InGaZnO4 (amorphous, low density, 5.24 g/cm³), O atom (bonded to 1 In and 2 Ga; 3.66 Å from the defect) at an O vacancy holding one H (charge -1; as H on metal; the missing O was bonded to 2 In and 1 Zn; nearest metals In at 1.5 Å, In at 1.8 Å, Zn at 2.1 Å, Ga at 3.3 Å and Zn at 3.5 Å)
functional: HSE06 on r²SCAN geometries
remark: such values missed their lab check; a learned potential made the glass; it may ionize in a larger cell; metals trap two of the electrons, and in HSE06 such forms are almost never as stable as charge +1
quadrupole coupling C_Q of ¹⁷O: 3.85 MHz

a-InGaZnO (In:Ga:Zn = 1:3:2), O atom (bonded to 1 In, 1 Ga and 1 Zn; 2.55 Å from the defect) at interstitial H (charge -1; as a hydroxyl; nearest metals Zn at 2.4 Å, Zn at 2.4 Å, Zn at 2.4 Å, Ga at 2.6 Å and In at 2.7 Å)
functional: r²SCAN
remark: such values missed their lab check; a learned potential made the glass; metals trap two of the electrons, and in HSE06 such forms are almost never as stable as charge +1; includes a lasting rearrangement of the glass
quadrupole coupling C_Q of ¹⁷O: 5.33 MHz
field-gradient asymmetry η: 0.25

non-crystalline Ga-Zn oxide of metal composition Ga:Zn = 1:2, O atom (bonded to 1 Ga and 2 Zn; 3.94 Å from the defect) at interstitial H (charge -1; as a hydroxyl; nearest metals Zn at 2.4 Å, Zn at 2.4 Å, Zn at 2.7 Å, Zn at 2.9 Å and Ga at 3.3 Å)
functional: HSE06 on r²SCAN geometries
remark: such values missed their lab check; a learned potential made the glass; metals trap two of the electrons, and in HSE06 such forms are almost never as stable as charge +1; includes a lasting rearrangement of the glass
quadrupole coupling C_Q of ¹⁷O: 5.37 MHz

non-crystalline Ga-Zn oxide of metal composition Ga:Zn = 5:1, O atom (bonded to 3 Ga; 3.79 Å from the defect) at an O vacancy holding two H (charge +2; as one H on metal and a hydroxyl; the missing O was bonded to 3 Ga; nearest metals Ga at 1.6 Å, Ga at 2.6 Å, Ga at 3.0 Å, Ga at 3.3 Å and Ga at 3.3 Å)
functional: LAK on r²SCAN geometries
remark: such values missed their lab check; a learned potential made the glass
quadrupole coupling C_Q of ¹⁷O: 4.60 MHz

non-crystalline In-Zn oxide of metal composition In:Zn = 2:1, O atom (bonded to 2 In and 2 Zn; 2.51 Å from the defect) at interstitial H (charge -1; as a hydroxyl; nearest metals Zn at 2.5 Å, Zn at 2.6 Å, Zn at 2.6 Å, In at 2.7 Å and In at 2.8 Å)
functional: HSE06 on r²SCAN geometries
remark: such values missed their lab check; a learned potential made the glass; it may ionize in a larger cell; metals trap two of the electrons, and in HSE06 such forms are almost never as stable as charge +1
quadrupole coupling C_Q of ¹⁷O: -2.20 MHz

a-InGaZnO (In:Ga:Zn = 5:1:6), O atom (bonded to 1 In, 1 Ga and 2 Zn; 2.85 Å from the defect) at interstitial H (charge +1; as a hydroxyl; nearest metals Zn at 2.4 Å, Zn at 2.4 Å, In at 2.6 Å, Ga at 2.7 Å and In at 2.9 Å)
functional: r²SCAN
remark: such values missed their lab check; a learned potential made the glass
quadrupole coupling C_Q of ¹⁷O: 1.98 MHz
field-gradient asymmetry η: 0.82

a-InGaZnO (In:Ga:Zn = 10:1:1), O atom (bonded to 4 In at 2.19 to 2.32 Å), defect-free, melt-quenched sample 5
functional: r²SCAN
remark: such values missed their lab check; a learned potential made the glass
quadrupole coupling C_Q of ¹⁷O: 2.81 MHz
field-gradient asymmetry η: 0.50

amorphous In-Ga-Zn oxide (In:Ga:Zn = 1:1:2), O atom (bonded to 1 Ga and 2 Zn; 3.77 Å from the defect) at an O vacancy holding one H (charge -1; as H on metal; the missing O was bonded to 1 In, 1 Ga and 2 Zn; nearest metals In at 1.7 Å, Zn at 2.1 Å, Zn at 2.2 Å, Ga at 2.6 Å and Ga at 3.5 Å)
functional: LAK on r²SCAN geometries
remark: such values missed their lab check; a learned potential made the glass; metals trap two of the electrons, and in HSE06 such forms are almost never as stable as charge +1
quadrupole coupling C_Q of ¹⁷O: 3.41 MHz